Simulation summary

[DFT (PBEsol)] ScGa2AlO6 (R3), neutral Al vacancy (V(Al)), 40-atom supercell: average nearest-neighbor outward relaxation at the defect site = 0.226 angstrom, maximum atomic displacement in the host lattice = 0.351 angstrom
[r2SCAN meta-GGA] Cd3Se2Te (Cmc21), neutral Te vacancy, 36-atom cell: average nearest-neighbor outward relaxation at the defect site = -0.372 angstrom, maximum atomic displacement in the host lattice = 1.074 angstrom
[DFT (PBE)] Ge5SnN8 (Pm), neutral N vacancy (V(N)) (site 5 of 8), 28-atom supercell: average nearest-neighbor outward relaxation at the defect site = -0.117 angstrom, maximum atomic displacement in the host lattice = 0.158 angstrom
[DFT (PBE)] Al3PAs2 (C222), neutral As vacancy (V(As)) (site 2 of 3), 24-atom supercell: average nearest-neighbor outward relaxation at the defect site = -0.224 angstrom, maximum atomic displacement in the host lattice = 0.331 angstrom
[DFT (PBEsol)] AgCoAl (I4mm), neutral Co vacancy (V(Co)), 27-atom supercell: average nearest-neighbor outward relaxation at the defect site = -0.101 angstrom, maximum atomic displacement in the host lattice = 0.128 angstrom
[DFT (PBEsol)] Na2Cd3S4 (P-43m), neutral Na vacancy (V(Na)) (site 2 of 2), 36-atom supercell: average nearest-neighbor outward relaxation at the defect site = -0.118 angstrom, maximum atomic displacement in the host lattice = 0.118 angstrom
[DFT (PBE)] MgPbC2N4 (C2/m), neutral C vacancy (V(C)), 32-atom supercell: average nearest-neighbor outward relaxation at the defect site = -0.663 angstrom, maximum atomic displacement in the host lattice = 0.791 angstrom
[r2SCAN meta-GGA] Sc3AlIn2N6 (P31m), neutral Al-on-In antisite (Al(In)), 36-atom supercell: average nearest-neighbor outward relaxation at the defect site = -0.213 angstrom, maximum atomic displacement in the host lattice = 0.232 angstrom
[DFT (PBE)] NaLiSc2Te4 (P4/mmm), neutral Li vacancy (V(Li)), 32-atom supercell: average nearest-neighbor outward relaxation at the defect site = 0.002 angstrom, maximum atomic displacement in the host lattice = 0.093 angstrom
[DFT (PBE)] TiSiC2 (P3m1), neutral Ti vacancy (site 3 of 4), 48-atom cell: average nearest-neighbor outward relaxation at the defect site = 0.096 angstrom, maximum atomic displacement in the host lattice = 0.256 angstrom
[DFT (PBEsol)] LiIrGa2 (I4/mmm), neutral Ir-on-Li antisite, under +1.5% of biaxial strain in the (001) plane, 32-atom cell: average nearest-neighbor outward relaxation at the defect site = -0.007 angstrom, maximum atomic displacement in the host lattice = 0.052 angstrom
[DFT (PBEsol)] CrFe2Al (Fm-3m), neutral Fe-on-Al antisite (Fe(Al)), 32-atom supercell (remark: doubtful): average nearest-neighbor outward relaxation at the defect site = -0.023 angstrom, maximum atomic displacement in the host lattice = 0.056 angstrom
[DFT (PBE)] GaAlNP (Pmm2), neutral P vacancy, under -0.5% of biaxial strain in the (001) plane ({001} on the underlying tetragonal axes), 32-atom cell: average nearest-neighbor outward relaxation at the defect site = -0.227 angstrom, maximum atomic displacement in the host lattice = 0.429 angstrom
[DFT (PBEsol)] orthorhombic perovskite BaTiO3, neutral Ba vacancy (V(Ba)), -2.4% biaxial strain in the (001) plane, 30-atom supercell: average nearest-neighbor outward relaxation at the defect site = 0.031 angstrom, maximum atomic displacement in the host lattice = 0.101 angstrom
[r2SCAN meta-GGA] stishovite (SiO2), neutral Si vacancy (V(Si)), 24-atom supercell: average nearest-neighbor outward relaxation at the defect site = 0.116 angstrom, maximum atomic displacement in the host lattice = 0.140 angstrom
[PBE+D3(BJ)] WMoS2Se2 (P3m1), neutral W vacancy, 24-atom cell: average nearest-neighbor outward relaxation at the defect site = -0.037 angstrom, maximum atomic displacement in the host lattice = 0.173 angstrom
[r2SCAN meta-GGA] Cd3Hg3STe5 (Cm), neutral Te-on-Hg antisite (Te(Hg)) (site 1 of 3), 36-atom supercell: average nearest-neighbor outward relaxation at the defect site = 0.152 angstrom, maximum atomic displacement in the host lattice = 0.591 angstrom
[DFT (PBEsol)] MgZnAl4O8 (F-43m), neutral Al vacancy (V(Al)), 28-atom supercell: average nearest-neighbor outward relaxation at the defect site = 0.193 angstrom, maximum atomic displacement in the host lattice = 0.225 angstrom
[DFT (PBEsol)] Hf3Nb5N8 (Pmm2), neutral N vacancy (V(N)) (site 3 of 4), 32-atom supercell: average nearest-neighbor outward relaxation at the defect site = 0.009 angstrom, maximum atomic displacement in the host lattice = 0.030 angstrom
[PBE+D3(BJ)] HfZrSe2Te2 (P3m1), neutral Zr-on-Hf antisite (Zr(Hf)), 24-atom supercell: average nearest-neighbor outward relaxation at the defect site = 0.019 angstrom, maximum atomic displacement in the host lattice = 0.025 angstrom
[DFT (PBE)] Ta2Nb2TiC5 (Cm), neutral C vacancy (V(C)) (site 1 of 5), 30-atom supercell: average nearest-neighbor outward relaxation at the defect site = 0.108 angstrom, maximum atomic displacement in the host lattice = 0.134 angstrom
[PBE+D3(BJ)] WVS4 (P-6m2), neutral W vacancy (Vac(W)), 24-atom supercell: average nearest-neighbor outward relaxation at the defect site = 0.002 angstrom, maximum atomic displacement in the host lattice = 0.066 angstrom
[PBE+D3(BJ)] YCBr (C2/m), neutral Br-on-C antisite (Br(C)), 24-atom supercell: average nearest-neighbor outward relaxation at the defect site = 0.180 angstrom, maximum atomic displacement in the host lattice = 0.605 angstrom
[DFT (PBE)] Si9Ge3N16 (P1), neutral Ge-on-Si antisite (site 9 of 9), 28-atom cell: average nearest-neighbor outward relaxation at the defect site = 0.084 angstrom, maximum atomic displacement in the host lattice = 0.095 angstrom
[DFT (PBE)] Ruddlesden-Popper Ba2ZrO4, neutral Ba vacancy (V(Ba)), 35-atom supercell: average nearest-neighbor outward relaxation at the defect site = 0.175 angstrom, maximum atomic displacement in the host lattice = 0.278 angstrom
[r2SCAN meta-GGA] AlN, neutral N vacancy (V(N)), 48-atom supercell: average nearest-neighbor outward relaxation at the defect site = -0.013 angstrom, maximum atomic displacement in the host lattice = 0.088 angstrom
[DFT (PBEsol)] InAlPAs (P3m1), neutral P vacancy (V(P)), 36-atom supercell: average nearest-neighbor outward relaxation at the defect site = -0.190 angstrom, maximum atomic displacement in the host lattice = 1.044 angstrom
[DFT (PBE)] hexagonal WSi2 (P6_222), neutral W vacancy (V(W)), 27-atom supercell: average nearest-neighbor outward relaxation at the defect site = -0.060 angstrom, maximum atomic displacement in the host lattice = 0.125 angstrom
[DFT (PBEsol)] PbSnSeTe (R3m), neutral Pb-on-Sn antisite (Pb(Sn)), 28-atom supercell: average nearest-neighbor outward relaxation at the defect site = 0.056 angstrom, maximum atomic displacement in the host lattice = 0.073 angstrom
[DFT (PBE)] β-Si3N4, neutral N vacancy (V(N)) (site 2 of 2), 28-atom supercell: average nearest-neighbor outward relaxation at the defect site = -0.080 angstrom, maximum atomic displacement in the host lattice = 0.082 angstrom
[r2SCAN meta-GGA] AuInO2 (R-3m), neutral O vacancy, 28-atom cell: average nearest-neighbor outward relaxation at the defect site = -0.267 angstrom, maximum atomic displacement in the host lattice = 0.906 angstrom
[DFT (PBE)] W3MoSi8 (P2/m), neutral W vacancy (V(W)) (site 2 of 2), 24-atom supercell: average nearest-neighbor outward relaxation at the defect site = -0.060 angstrom, maximum atomic displacement in the host lattice = 0.083 angstrom